| Crystal | Space group | System | Method | Remark | Result |
|---|---|---|---|---|---|
| Sc4FeCo3 | I4/mmm | (100) surface, 6.5 Å film | HISS | doubtful: it includes the strain energy of another functional's geometry | surface energy σ 0.37 J/m² |
| Nb8Ta3(001) slab | C2/m, no. 12 | 6.2 Å film | PBEsol | - | theoretical band gap E_g 0.00 eV |
| ZnFe14Ge | Cmmm, no. 65 | neutral Fe vacancy (VFe) (site 6 of 6), 32-atom cell | r2SCAN | - | maximum host-atom displacement Δr_max 0.215 Å |
| In7CdP4As3Sb | P1, no. 1 | far pair | LDA | doubtful: it includes the strain energy of another functional's geometry | pair association energy (negative favors association) 0.293 eV |
| ZnMg2O3(100) slab | P4/nmm, no. 129 | 9.0 Å film | PBEsol+D3(BJ) | - | electron affinity χ 3.18 eV |
| MnPd2Ga | P4/mmm | neutral Mn vacancy, 32-atom cell, from the pure elements | BEEF-vdW | doubtful: it includes the strain energy of another functional's geometry | energy of formation 0.13 eV |
| MgCd2O3 | Cmc21 | (100) surface, 15.8 Å film | LDA | - | electron affinity χ 5.28 eV |
| CrRh4 | I4/m | (110) surface, 4.2 Å film | BLYP | - | magnetic moment per atom 0.33 μB per atom |